Calculated properties

Task: estimate the vdW-DF2 result for rhombohedral MoWO3 (R3c, no. 161) (remark: doubtful: it includes the strain energy of another functional's geometry).
Answer: enthalpy of mixing ΔH_mix from the R-3c end members Mo2O3 and W2O3 -12.81 meV atom⁻¹

Q: What does mBEEF give for monoclinic MgGa2GeN4 (Pm, no. 6)?
A: The electron band mass is 0.20 mₑ.

Q: What does HSE give for tetragonal Pt4GeSi (P4/mmm, no. 123)?
A: The formation energy per atom is -0.7 eV atom⁻¹.

Q: What does r²SCAN give for BaCoNiAs2 (I-4m2) (on the lattice of BaCoNiP2) (remark: without LO-TO splitting)?
A: The highest-frequency Γ mode without LO–TO splitting is 292 cm⁻¹.

Q: What does r²SCAN give for orthorhombic LaYPdGa (Amm2, no. 38)?
A: The density of electronic states g(E) within roughly 0.2 eV on either side of the Fermi level is 0.699 states/eV per atom, the avg. Fermi velocity v_F is 3.166 10⁵ m/s, the unscreened plasma energy averaged over polarisation directions is 2.927 eV and the orientationally averaged ρλ figure of merit is 21.39 10⁻¹⁶ Ω m².

Task: estimate the r²SCAN result for Ag2LiAsTe2Se2 (C2).
Answer: volume 28 A^3/atom

Task: estimate the r²SCAN+rVV10+SOC result for tetragonal LaLi5F8 (I-4m2, no. 119) (remark: doubtful: it includes the strain energy of another functional's geometry).
Answer: formation energy per atom -3.5 eV atom⁻¹

Task: estimate the GGA-PBEsol result for TaNb2VC4 (P3m1).
Answer: formation energy per atom -0.1 eV atom⁻¹

Q: What does r²SCAN+D3(BJ) give for orthorhombic TiV2C2 (Immm, no. 71)?
A: The formation energy per atom is -0.8 eV atom⁻¹.

Task: estimate the PET-OMAD-S (machine-learned potential) result for monoclinic CsRbGa2S4 (C2, no. 5).
Answer: G_H 7.40 GPa, E_VRH 19.11 GPa, highest Γ-point phonon frequency of the simulation cell 380.9 cm⁻¹, Hill-averaged Poisson ratio 0.291, v_L (polycrystal) 2.695 km/s and polycrystalline transverse sound velocity 1.464 km/s

Task: estimate the sX-LDA result for monoclinic In5Br3I2 (C2/m, no. 12).
Answer: calculated VBM–CBM gap 1.3 eV

Q: What does HSE give for monoclinic MgGa4O7 (C2/c, no. 15) (at 1.5 GPa)?
A: The calculated VBM–CBM gap is 4.6 eV.